Computed values

Crystal	Symmetry	Method	Magnetic moment per atom [μB per atom]
orthorhombic Cu₃KF₉	Amm2, orthorhombic	r²SCAN	0.00
orthorhombic RhNi₂Co₅	Pmmn, orthorhombic	r²SCAN	1.44
monoclinic Nb₂TiO₆	C2, monoclinic	r2SCAN+U	0.00
tetragonal CuCa₂O₂F₂	I4/mmm, tetragonal	r2SCAN+U	0.00
monoclinic ordered K₀.₅Li₀.₅FeI₄	C2/m, monoclinic	r2SCAN+U+rVV10	0.00
tetragonal EuCsBrCl₂	P4/mbm, tetragonal	r2SCAN+rVV10	1.40
monoclinic MoK₂Br₄Cl₂	C2/m, monoclinic	r2SCAN+U+rVV10	0.00
monoclinic VRhTe₄	P2/m, monoclinic	r2SCAN+rVV10	0.00
Ca6As2PS	P21/c	r2SCAN+rVV10	0.10
monoclinic ZrNpCe₂N₆	P2₁/c, monoclinic	r²SCAN	0.00
CsCuAsO4	C2/m	r2SCAN+U	0.00
monoclinic lithium iron(III) pyrophosphate	C2, monoclinic	r2SCAN+U	0.00
hexagonal Am₃GaNiS₇	P6₃, hexagonal	r²SCAN	1.50
triclinic RuPbF₇	P1̄, triclinic	r2SCAN+rVV10	0.00
orthorhombic Au₆Pd₅Ni	Immm, orthorhombic	r²SCAN	0.00
InPuO4(OH)2	P-1	r2SCAN+U	0.00
rhombohedral OsNiLa₂O₆	R3̄, rhombohedral	r2SCAN+U	0.00
ZrTi2AgN	P4/mmm	r²SCAN	0.00
LaMgCo	Cmcm	r²SCAN	0.00
orthorhombic Sc₂Cu₂Ra₄O₉	Fmmm, orthorhombic	r2SCAN+U	0.00
Ba2Ni2Ir	R-3m	r2SCAN+rVV10	0.00
Sc2Mn2Si2C	I4/mmm	r²SCAN	0.00
Tl3NpSb2Te6	C2/m	r2SCAN+rVV10	0.00
rhombohedral PuNp₃Rb₄S₈	R3̄m, rhombohedral	r2SCAN+rVV10	0.56
tetragonal MnPaAsO	P4/nmm, tetragonal	r²SCAN	0.75
orthorhombic Np₂LiCl₁₁	Ibam, orthorhombic	r2SCAN+rVV10	0.00
monoclinic VRbS₂	C2/c, monoclinic	r2SCAN+rVV10	0.00
TlAg2F6	P21/c	r²SCAN	0.11
cubic Ca₁₂Ba₁₇	I4̄3m, cubic	r²SCAN	0.05
orthorhombic Rh₅VTa₂	Pbam, orthorhombic	r²SCAN	0.00
triclinic C₁₀H₁₅ClCuN₂O₂S	P1̄, triclinic	r2SCAN+rVV10	0.00
rhombohedral FeV₃Ti₂	R3̄m, rhombohedral	r²SCAN	0.00